Simulation summary

We ran transition-state theory on rev-vdW-DF2//r2SCAN+rVV10 on Mo(CO)6 adsorbed on chlorinated (-111) face of monoclinic-phase HfO2 with 2.3 singly coordinated and 6.9 bridging Cl ligands per nm² (1.31 nm² periodic slab, gas held at 10 Pa) (remark: not checked against measurements; includes the strain of a crowded layer) and found that its log10 of the equilibrium fractional coverage of the molecular (non-dissociated) precursor state at 250 °C, ignoring its reactions is -9.9.